Task: estimate the PET-MAD-S 1.6 (machine-learned potential) result for NbMoN2 (Cm).
Answer: frequency of the lowest Γ-point optical mode (negative values denote imaginary frequencies) 125.5 cm^-1